TaPd2Ni (P4/mmm, tetragonal), -3.6% biaxial (001) strain at constant perpendicular cell length by EAM (force field) (remark: doubtful: it relaxed to a cell whose proportions differ from the given one's by over 8%) -> lowest zone-center optical phonon frequency (negative if imaginary) 105.2 cm-1
Hf2Pt3 (I4/mmm, tetragonal) by PET-OMat-S (machine-learned potential) (remark: without LO-TO splitting) -> top zone-centre optical mode 163 cm-1
CsRbGeCl4 (I4mm), +2% uniaxial strain along [110] by LDA -> lowest zone-center optical phonon frequency (negative if imaginary) 32.84 cm-1
Al4AsSb3 (P-4m2, tetragonal), uniaxial [100] strain of +2%, laterally clamped by GGA-PBEsol -> computed direct band gap 0.722 eV